DFT results

Compound	Case	Functional	Remark	Result
α-cristobalite SiO2(101) with 4.9 single silanols per nm²	band of the C-C stretch of CH3 bonded to C (one mode per cell) at the reacting site after the step O-MoCl4* + AlEt3 → O-MoEtCl3* + AlEt2Cl (earlier: MoCl5 binds at O-H and loses Cl as HCl), 1.6 nm² cell	DFT (PBEsol)	another conformer than in r2SCAN+rVV10; the product may have lower forms	average length of the bonds undergoing the stretching vibration 1.521 Å
Si(110) slab with H atoms on the remaining surface sites	band of the Si-H stretch of SiH bonded to three Si (2 modes per cell) beside the reacting site before the step Ga(CH3)3(g) → Ga(CH3)2* + CH3* (at two bonded surface atoms (bare Si and bare Si)), cell area 1.3 nm²	r²SCAN+rVV10	-	average length of the bonds undergoing the stretching vibration 1.493 Å; Cartesian interatomic force constant along the bond 16.0 eV/Å²